| formula | symmetry | system | functional | result |
|---|---|---|---|---|
| TiYAl2O6 | P4/mmm | in the LuYAl2O6 lattice | PBEsol | average nearest-neighbor distance 1.975 Å; ⟨d⟩ from the Ti site to its 12 NNs 2.574 Å |
| W2Ni3Si | P63/mmc | -1.5% uniaxial strain along [0001], other dimensions held | PBE | average nearest-neighbor distance 2.447 Å; shortest bond length from Si to its first coordination sphere 2.323 Å; distance from Si to its farthest first-shell neighbor 2.323 Å |